rutile GeO2 in P42/mnm, N on O's site, charge 0, spin 1/2, about C2v symmetry, nucleus: O with 3 Ge at 1.87 to 1.91 Å, 2.69 Å from the atom with the most spin, mean of 4 alike / r2SCAN on HSE06 geometries / C<sub>Q</sub>(¹⁷O) 7.62 MHz / atomic spin population (Voronoi partitioning) 0.012 electrons
wurtzite zinc oxide, complex formed by substitutional F on the O site and a Zn vacancy, charge +1, spin 1, about Cs symmetry, nucleus: O with 3 Zn at 1.90 Å, 3.43 Å from the atom with the most spin / r2SCAN on HSE06 geometries / C<sub>Q</sub>(¹⁷O) 1.83 MHz / atomic spin population (Voronoi partitioning) 0.140 electrons
polar orthorhombic hafnium oxide in Pca2<sub>1</sub>, O vacancy, charge -1, spin 1/2, on the O site with 4 Hf at a mean 2.18 Å, about C1 symmetry, nucleus: O with 3 Hf at 2.02 to 2.17 Å, 5.5 Å from the atom with the most spin / r2SCAN on HSE06 geometries (remark: the electron may be partly the host's own) / C<sub>Q</sub>(¹⁷O) 1.58 MHz / atomic spin population (Voronoi partitioning) 0.007 electrons
alpha-quartz silica, substitutional Y on the Si site, charge 0, spin 1/2, about C1 symmetry, nucleus: O with 1 Si at 1.67 Å and 1 Y at 2.59 Å, with the most spin / r2SCAN on HSE06 geometries / C<sub>Q</sub>(¹⁷O) -14.3 MHz / atomic spin population (Voronoi partitioning) 0.855 electrons